Calculated properties

When an O atom (bonded to 1 In, 1 Ga and 1 Zn at 1.83 to 2.08 Å) in InGaZnO₄ in a low-density amorphous state at 4.75 g/cm³ (defect-free, melt-quenched sample 4) is calculated with LAK on r2SCAN geometries (remark: such values missed their lab check; a learned potential made the glass), the ¹⁷O NMR quadrupolar coupling parameter C_Q is -4.34 MHz.